First-principles data

GW (G0W0 from r2SCAN) run on c-silicon finished: theoretical band gap = 1.33 eV [experiment: band gap 1.11 eV (cubic)]
GW (G0W0 from r2SCAN) run on Al1 Ba3 N3 (space group P6₃/m), start: r²SCAN finished: theoretical band gap = 1.02 eV
r2SCAN meta-GGA run on NaBaSrPt (space group P3m1) finished: theoretical band gap = 0.00 eV
r2SCAN meta-GGA run on Nb1 P1 Si1 (space group P4/nmm) finished: theoretical band gap = 0.00 eV
HSE06 hybrid DFT run on barium metavanadate (BaV₂O₆) (space group P-31m) finished: theoretical band gap = 2.89 eV
HSE06+D3 run on Br2 S2 Sn1 (space group P2₁/c) finished: theoretical band gap = 2.01 eV
GW (G0W0 from r2SCAN) run on rubidium metaborate (RbBO₂) (space group R-3c) finished: theoretical band gap = 7.31 eV
HSE06 hybrid DFT run on F6 Hg1 Zn2 (space group Pbcn) finished: theoretical band gap = 4.31 eV
r2SCAN meta-GGA run on Ga2 Nb1 (space group Cmcm) finished: theoretical band gap = 0.00 eV
HSE06 hybrid DFT run on brannerite-type cadmium metavanadate (space group C2/m) finished: theoretical band gap = 3.62 eV
HSE06 hybrid DFT run on C1 O3 Se1 Th3 (space group R3m) finished: theoretical band gap = 1.49 eV
HSE06 hybrid DFT run on O3 Se5 W2 (space group Cc) finished: theoretical band gap = 2.08 eV
r2SCAN+rVV10 run on Bi2 Ca2 Zn1 (space group Cmc2₁) finished: theoretical band gap = 0.25 eV
r2SCAN+rVV10 run on potassium tetrachloroborate (KBCl₄) (space group Cmcm) finished: theoretical band gap = 6.47 eV
HSE06 hybrid DFT run on Na3MgSbTe (space group P4/nmm) finished: theoretical band gap = 2.12 eV
DD-r2SCANH with spin-orbit coupling run on Ge1 I2 Y2 (space group R-3m) finished: theoretical band gap = 0.58 eV